compound & symmetry & theory & computed band gap [eV] \\
\hline
Cs2Sr2SbP & P4mm & hybrid DFT (HSE06) & 1.97 \\
CsRb2Ca2Cl7 & I4/mmm & hybrid DFT (HSE06) & 6.44 \\
CsTl2Mn3Cl9 & R-3m & hybrid DFT (HSE06) & 4.67 \\
CaPd2CuAs & P4/nmm & DFT (r2SCAN) & 0.00 \\